zincblende indium antimonide [No. 216], Te_Sb, in the growth that favours it most, with chemical potentials relative to the elements of -0.88 eV for Te and -0.41 eV for Sb by r2SCAN+rVV10 with HSE06 band edges (remark: an unsure finite-size correction; not checked against measurements) => formation energy with Fermi level at valence band top (charge +1) -0.25 eV, formation energy with Fermi level in mid gap -0.07 eV
monoclinic ScAl₇N₈ (scandium aluminum nitride) [No. 8], Ni_Al, an ordered alloy, on the 2a site with 4 N neighbours at a mean 1.91 Å, in the growth that favours it most, with chemical potentials relative to the elements of 0 eV for Ni and -2.23 eV for Al by r2SCAN with HSE06 band edges (remark: the host itself is unstable; the chemical potentials are unsure; not checked against measurements) => formation energy with Fermi level at valence band top (charge +2) 1.41 eV, formation energy with Fermi level at valence band top (charge +1) 1.81 eV, formation energy with Fermi level at valence band top (charge 0) 2.62 eV, formation energy with Fermi level at valence band top (charge -1) 5.10 eV, formation energy with Fermi level at valence band top (charge -2) 9.56 eV, formation energy with Fermi level in mid gap 2.43 eV
β-gallium oxide, Clᵢ, in the growth that favours it most, with chemical potentials relative to the elements of -1.2 eV for Cl by r2SCAN with HSE06 band edges (remark: a lower state may be missing; not checked against measurements) => formation energy with Fermi level at valence band top (charge +1) 3.03 eV, formation energy with Fermi level at valence band top (charge 0) 6.15 eV, formation energy with Fermi level at valence band top (charge -1) 8.61 eV, formation energy with Fermi level in mid gap 5.12 eV
polar orthorhombic zirconia, Niᵢ, in the growth that favours it most, with chemical potentials relative to the elements of 0 eV for Ni by r2SCAN with HSE06 band edges (remark: a lower state may be missing; not checked against measurements) => formation energy with Fermi level at valence band top (charge -2) 12.81 eV, formation energy with Fermi level in mid gap 2.56 eV
zincblende indium phosphide, Mo_In, in the growth that favours it most, with chemical potentials relative to the elements of -0.74 eV for Mo and 0 eV for In by r2SCAN+rVV10 with HSE06 band edges (remark: not checked against measurements) => formation energy with Fermi level at valence band top (charge +3) 2.40 eV, formation energy with Fermi level at valence band top (charge +1) 1.78 eV, formation energy with Fermi level at valence band top (charge 0) 2.84 eV, formation energy with Fermi level at valence band top (charge -1) 4.25 eV, formation energy with Fermi level in mid gap 2.49 eV
orthorhombic tantalum(V) nitride (Ta₃N₅) [No. 63], O_N, on the 8f site with 3 Ta neighbours at a mean 2.01 Å, with chemical potentials relative to the elements of -3.82 eV for O and -1.02 eV for N by r2SCAN with HSE06 band edges (remark: not checked against measurements) => formation energy with Fermi level at valence band top (charge +1) -1.84 eV, formation energy with Fermi level in mid gap -0.71 eV
4H-SiC [P63mc], interstitial Cu, in the growth that favours it most, with chemical potentials relative to the elements of 0 eV for Cu by r2SCAN with HSE06 band edges (remark: a lower state may be missing; not checked against measurements) => formation energy with Fermi level at valence band top (charge +1) 3.21 eV, formation energy with Fermi level at valence band top (charge -1) 10.12 eV, formation energy with Fermi level in mid gap 4.78 eV
zincblende zinc selenide [No. 216], Cu_Zn, in the growth that favours it most, with chemical potentials relative to the elements of -0.41 eV for Cu and -1.7 eV for Zn by r2SCAN with HSE06 band edges (remark: not checked against measurements) => formation energy with Fermi level at valence band top (charge -1) 1.41 eV, formation energy with Fermi level in mid gap 0.20 eV